Simulation summary

When the gas-phase reaction In(NMe2) → InH + MeN=CH2 is calculated with transition-state theory on r²SCAN-D4//PBE0-D3(BJ) (remark: not checked against measurements; the saddle lies below the separated products), the log10 of the high-pressure-limit rate constant in s⁻¹ at 200 °C is 0.0, the log10 of the high-pressure-limit rate constant in s⁻¹ at 300 °C is 2.4 and the log10 of the high-pressure-limit rate constant in s⁻¹ at 400 °C is 4.1. When MoH2Cp adsorbed on Si-terminated hexagonal MoSi2(10-11) is calculated with optB88-vdW//rev-vdW-DF2 (remark: the same calculation in rev-vdW-DF2 missed its lab check), the formation energy with Mo(s), CH₄(g) and H₂(g) as reference states is 3.68 eV.